DFT results

An interstitial As atom (As$_\text{i}$) in diamond cubic Si (charge 0, spin 1/2, about Cs symmetry, nucleus: Si with 1 As at 2.27 Å and 3 Si at 2.28 to 2.37 Å, 2.27 Å from the atom with the most spin) was studied in PBEsol on HSE06 geometries (remark: the isotropic part lacks core polarization), where its isotropic ²⁹Si hyperfine coupling a equals -2.56 MHz and its axial ²⁹Si hyperfine coupling b (A∥ = a + 2b) equals -8.86 MHz. A C monovacancy (V$_\text{C}$) in 4H-SiC [P6$_{3}$mc, hexagonal] (4H polytype, charge +1, spin 1/2, on the quasi-cubic site of C, about Cs symmetry, nucleus: Si with 4 C at 1.88 to 1.89 Å, 5.1 Å from the atom with the most spin) was studied in PBEsol on HSE06 geometries (remark: the isotropic part lacks core polarization), where its isotropic ²⁹Si hyperfine coupling a equals -13.6 MHz and its axial ²⁹Si hyperfine coupling b (A∥ = a + 2b) equals -1.00 MHz. Ga incorporated on the Si sublattice (Ga$_\text{Si}$) in alpha-quartz SiO$_{2}$ (charge +1, spin 1, about C1 symmetry, nucleus: Si with 4 O at 1.58 to 1.69 Å, 1.69 Å from the atom with the most spin, the higher in isotropic coupling's size of 2 such) was studied in DD-PBE0 on HSE06 geometries (remark: HSE06, which gave the structure, may spread the hole too far; the isotropic part lacks core polarization), where its isotropic ²⁹Si hyperfine coupling a equals 17.5 MHz and its axial ²⁹Si hyperfine coupling b (A∥ = a + 2b) equals -0.45 MHz. Within PBEsol on HSE06 geometries, Fe incorporated on the Si sublattice (Fe$_\text{Si}$) in beta-Si$_{3}$N$_{4}$ (charge +1, spin 5/2, about Cs symmetry, nucleus: Si with 4 N at 1.71 to 1.76 Å, 3.23 Å from the atom with the most spin) (remark: a state with opposed spins is lower; not HSE06's ground state; not a gapped ground state in this method; the isotropic part lacks core polarization) is found to have an isotropic ²⁹Si hyperfine coupling a of 1.24 MHz and an axial ²⁹Si hyperfine coupling b (A∥ = a + 2b) of -0.37 MHz. Within PBEsol on HSE06 geometries, an interstitial H atom paired with a Si monovacancy (H$_\text{i}$–V$_\text{Si}$) in zinc-blende Si$_{0.5}$Ge$_{0.5}$ (an ordered alloy, charge -1, spin 1, about C3v symmetry, nucleus: Si with 4 Ge at 2.40 Å, 6.14 Å from the atom with the most spin, mean of 3 alike) (remark: the isotropic part lacks core polarization) is found to have an isotropic ²⁹Si hyperfine coupling a of -4.65 MHz and an axial ²⁹Si hyperfine coupling b (A∥ = a + 2b) of -0.61 MHz.